Task: estimate the r²SCAN result for WSe3 (space group Imma).
Answer: density of states within about 0.4 eV of the Fermi level 0.510 states/eV per atom and highest zone-centre vibration of the computed cell 292.9 cm⁻¹

Task: estimate the LDA result for tetragonal ZnPd2Nb (space group I4/mmm, no. 139).
Answer: density of states within about 0.4 eV of the Fermi level 0.814 states/eV per atom

Q: What does PBEsol give for paramontroseite vanadium dioxide ((010) biaxial strain, ε = +1.2%)?
A: The density of states within about 0.4 eV of the Fermi level is 0.510 states/eV per atom, the spin polarisation near the Fermi level is 86.56 %, the largest spin moment on one atom is 0.846 μB, the energy relative to the unstrained cell is 1.728 meV/atom and the mean in-plane stress, positive in tension is 2.164 GPa.

Q: What does HSEsol give for monoclinic AgCu2Au3 (space group C2/m, no. 12)?
A: The density of states within about 0.4 eV of the Fermi level is 0.209 states/eV per atom.

Q: What does optPBE-vdW give for triclinic Zn2Au8ScHf (space group P-1, no. 2)?
A: The density of states within about 0.4 eV of the Fermi level is 0.360 states/eV per atom and the energy of mixing from HfAu4Zn and ScAu4Zn in the C2/m structure is -3.026 meV/atom.

Task: estimate the AM05 result for orthorhombic W3S8O (space group Cmmm, no. 65) (at 2 GPa).
Answer: density of states within about 0.4 eV of the Fermi level 0.539 states/eV per atom

Task: estimate the r²SCAN result for orthorhombic OsNb11 (space group Immm, no. 71) (at 12 GPa).
Answer: density of states within about 0.4 eV of the Fermi level 0.995 states/eV per atom

Task: estimate the r²SCAN result for BaCaSb (space group P4/nmm) (remark: doubtful: the average over energy may be far from the value at the Fermi level itself, and can even change the other way).
Answer: density of states within about 0.4 eV of the Fermi level 1.121 states/eV per atom

Q: What does HSE06 give for trigonal Ti5TaC6 (space group P-3m1, no. 164)?
A: The density of states within about 0.4 eV of the Fermi level is 0.156 states/eV per atom.

Task: estimate the PBEsol result for Hf3Ti3Fe4Ni2 (space group I4/mmm).
Answer: density of states within about 0.4 eV of the Fermi level 0.854 states/eV per atom, shear modulus (Hill average) 55.51 GPa, Young's modulus (Hill average) 151.4 GPa, highest zone-centre vibration of the computed cell 262.9 cm⁻¹, energy of mixing from Hf3Fe2Ni and Ti3Fe2Ni in the P4/mmm structure 28.85 meV/atom and Poisson's ratio (Hill average) 0.364

Task: estimate the r²SCAN result for tetragonal AlW8B3 (space group P422, no. 89).
Answer: density of states within about 0.4 eV of the Fermi level 0.538 states/eV per atom and highest zone-centre vibration of the computed cell 587.2 cm⁻¹

Task: estimate the HSE03 result for Sc2AsSe (space group C2/m).
Answer: density of states within about 0.4 eV of the Fermi level 0.368 states/eV per atom

Task: estimate the HSE06 result for LaGaAl (space group Amm2).
Answer: density of states within about 0.4 eV of the Fermi level 0.445 states/eV per atom

Task: estimate the GAM result for hexagonal Ir3Nb (space group P6_3/mmc, no. 194).
Answer: density of states within about 0.4 eV of the Fermi level 0.447 states/eV per atom

Task: estimate the vdW-DF2 result for Sc6AlGaSi4 (space group C2/m) (+1.6% biaxial strain in the (001) plane, other dimensions held).
Answer: density of states within about 0.4 eV of the Fermi level 0.633 states/eV per atom, energy relative to the unstrained cell 5.968 meV/atom and mean in-plane stress, positive in tension 3.105 GPa

Task: estimate the r²SCAN result for orthorhombic RhIrCuW (space group F222, no. 22).
Answer: density of states within about 0.4 eV of the Fermi level 0.428 states/eV per atom

Task: estimate the LDA result for tetragonal Pt2FeMg (space group P4/mmm, no. 123).
Answer: density of states within about 0.4 eV of the Fermi level 0.624 states/eV per atom, spin polarisation near the Fermi level -45.36 % and largest spin moment on one atom 2.903 μB

Q: What does LDA give for HfZr3Ta4N4 (space group I4mm)?
A: The density of states within about 0.4 eV of the Fermi level is 0.451 states/eV per atom.

Q: What does SCAN give for zinc-blende indium bismuthide?
A: The density of states within about 0.4 eV of the Fermi level is 0.129 states/eV per atom.

Task: estimate the LDA result for orthorhombic CuAl (space group Cmmm, no. 65).
Answer: density of states within about 0.4 eV of the Fermi level 0.290 states/eV per atom

Task: estimate the rVV10 result for Ta2Sn2S7Se (space group P3m1).
Answer: density of states within about 0.4 eV of the Fermi level 0.349 states/eV per atom

Task: estimate the HSE06 result for cubic In4P3Te (space group Pm-3m, no. 221).
Answer: density of states within about 0.4 eV of the Fermi level 0.254 states/eV per atom

Q: What does r²SCAN give for MnFeCo2Ni8 (space group Fmm2)?
A: The density of states within about 0.4 eV of the Fermi level is 0.829 states/eV per atom, the spin polarisation near the Fermi level is -64.11 %, the highest zone-centre vibration of the computed cell is 344.3 cm⁻¹, the largest spin moment on one atom is 3.510 μB and the energy of mixing from FeCoNi4 and MnCoNi4 in the Pmm2 structure is 3.323 meV/atom.

Task: estimate the r²SCAN result for monoclinic Ni3CaSr2Si6 (space group C2/m, no. 12).
Answer: density of states within about 0.4 eV of the Fermi level 0.330 states/eV per atom